Computed values

the reaction 31 Ni(acac)2(g) + 12 SiHCl3(g) + 43 H2(g) → Ni31Si12(s) + 62 CH2CCHCCH(g) + 36 HCl(g) + 124 H2O(g), acac: acetylacetonate
functional: optB88-vdW//rev-vdW-DF2
remark: this method missed its lab check, putting depositions too far uphill
reaction energy from total electronic energies: 247.82 eV
ΔrG at 200 °C, pi = 1 bar for every gas: 122.34 eV
ΔrG at 300 °C, pi = 1 bar for every gas: 97.83 eV
ΔrG at 400 °C, pi = 1 bar for every gas: 73.55 eV

reaction Ru(acac)3(g) + 5 O3(g) → Ru(s) + 6 CO2(g) + 9 CO(g) + 21/2 H2(g), acac: acetylacetonate
functional: rev-vdW-DF2
remark: this method missed its lab check, putting depositions too far uphill
reaction energy from total electronic energies: -23.34 eV
ΔrG at 200 °C, pi = 1 bar for every gas: -38.65 eV
ΔrG at 300 °C, pi = 1 bar for every gas: -41.33 eV
ΔrG at 400 °C, pi = 1 bar for every gas: -44.02 eV

reaction Co(EtCp)2(g) + 14 HCOOH(g) → Co(s) + 28 CO(g) + 23 H2(g)
functional: RPBE//rev-vdW-DF2
remark: this method missed its lab check, putting depositions too far uphill
reaction energy from total electronic energies: 29.65 eV
ΔrG at 200 °C, pi = 1 bar for every gas: -0.13 eV
ΔrG at 300 °C, pi = 1 bar for every gas: -5.09 eV
ΔrG at 400 °C, pi = 1 bar for every gas: -10.08 eV

the reaction Ru(acac)3(g) + 2 AlH(CH3)2(g) → RuAl(s) + AlH2(acac)(g) + 2 CHCCCH(g) + 4 CO(g) + 7 H2(g) + 2 CH4(g), acac: acetylacetonate
functional: rev-vdW-DF2
remark: this method missed its lab check, putting depositions too far uphill
reaction energy from total electronic energies: 11.04 eV
ΔrG at 200 °C, pi = 1 bar for every gas: 0.86 eV
ΔrG at 300 °C, pi = 1 bar for every gas: -0.88 eV
ΔrG at 400 °C, pi = 1 bar for every gas: -2.63 eV

the reaction MoH2Cp2(g) + 13/2 H2(g) + NH3(g) → MoN(s) + 2 C2H2(g) + 6 CH4(g)
functional: r2SCAN+rVV10//rev-vdW-DF2
remark: this method missed its lab check, putting depositions too far uphill
reaction energy from total electronic energies: -3.53 eV
ΔrG at 200 °C, pi = 1 bar for every gas: -3.03 eV
ΔrG at 300 °C, pi = 1 bar for every gas: -3.10 eV
ΔrG at 400 °C, pi = 1 bar for every gas: -3.16 eV

reaction Zr(N(CH3)2)3Cp(g) + 4 SiH3Cl(g) → ZrSi2(s) + CpH(g) + 3 CH3NCH2(g) + 2 SiCl2(g) + 7 H2(g)
functional: r2SCAN+rVV10//rev-vdW-DF2
remark: this method missed its lab check, putting depositions too far uphill
reaction energy from total electronic energies: 7.72 eV
ΔrG at 200 °C, pi = 1 bar for every gas: 1.99 eV
ΔrG at 300 °C, pi = 1 bar for every gas: 0.95 eV
ΔrG at 400 °C, pi = 1 bar for every gas: -0.09 eV

reaction WBr5(g) + 15/17 (CH3)3CNH2(g) → W(s) + 20/17 CH3CCH(g) + 0.4412 N2(g) + 5 HBr(g)
functional: r2SCAN+rVV10//rev-vdW-DF2
remark: this method missed its lab check, putting depositions too far uphill
reaction energy from total electronic energies: 5.53 eV
ΔrG at 200 °C, pi = 1 bar for every gas: 1.59 eV
ΔrG at 300 °C, pi = 1 bar for every gas: 0.92 eV
ΔrG at 400 °C, pi = 1 bar for every gas: 0.25 eV

reaction MoCp2Cl2(g) + 2 SiH(CH3)3(g) → Mo(s) + 2 SiCl(CH3)3(g) + 2 CpH(g)
functional: r2SCAN+rVV10//rev-vdW-DF2
remark: this method missed its lab check, putting depositions too far uphill
reaction energy from total electronic energies: -0.78 eV
ΔrG at 200 °C, pi = 1 bar for every gas: -1.63 eV
ΔrG at 300 °C, pi = 1 bar for every gas: -1.81 eV
ΔrG at 400 °C, pi = 1 bar for every gas: -1.98 eV

TiI4(g) + 3 SiH3CH3(g) → TiSi2(s) + SiI4(g) + 3 H2(g) + 3 CH4(g)
functional: r2SCAN+rVV10//rev-vdW-DF2
remark: this method missed its lab check, putting depositions too far uphill
reaction energy from total electronic energies: -0.80 eV
ΔrG at 200 °C, pi = 1 bar for every gas: -2.00 eV
ΔrG at 300 °C, pi = 1 bar for every gas: -2.25 eV
ΔrG at 400 °C, pi = 1 bar for every gas: -2.51 eV

reaction MoF5(g) + 13/4 SiH2I2(g) → MoSi2(s) + 5/4 SiF4(g) + 13/2 HI(g)
functional: optB88-vdW//rev-vdW-DF2
remark: this method missed its lab check, putting depositions too far uphill
reaction energy from total electronic energies: -2.60 eV
ΔrG at 200 °C, pi = 1 bar for every gas: -4.43 eV
ΔrG at 300 °C, pi = 1 bar for every gas: -4.76 eV
ΔrG at 400 °C, pi = 1 bar for every gas: -5.09 eV

reaction Ni(tmeda)Cl2(g) → Ni(s) + tmeda(g) + Cl2(g), tmeda: tetramethylethylenediamine
functional: RPBE//rev-vdW-DF2
remark: this method missed its lab check, putting depositions too far uphill
reaction energy from total electronic energies: 2.13 eV
ΔrG at 200 °C, pi = 1 bar for every gas: 1.18 eV
ΔrG at 300 °C, pi = 1 bar for every gas: 1.01 eV
ΔrG at 400 °C, pi = 1 bar for every gas: 0.85 eV

reaction Rh(CH2CHCH2)3(g) + AlH(CH3)2(g) → RhAl(s) + 11/3 CH3CHCH2(g)
functional: RPBE//rev-vdW-DF2
remark: this method missed its lab check, putting depositions too far uphill
reaction energy from total electronic energies: -4.30 eV
ΔrG at 200 °C, pi = 1 bar for every gas: -5.42 eV
ΔrG at 300 °C, pi = 1 bar for every gas: -5.67 eV
ΔrG at 400 °C, pi = 1 bar for every gas: -5.92 eV